Computed values

Calculations on ScTi15N8 [Imm2] with DFT (r2SCAN) yield a net magnetic moment μ of 0.00 Bohr magnetons per atom.

Calculations on In3Te2Se2 [R-3m] with r2SCAN+rVV10 yield a net magnetic moment μ of 0.00 Bohr magnetons per atom.

With HSE06+D3, we obtain for RbBiO2 [C2/c] a net magnetic moment μ of 0.00 Bohr magnetons per atom.

Calculations on Al2TeSe2 [I41md] with r2SCAN+rVV10 yield a net magnetic moment μ of 0.00 Bohr magnetons per atom.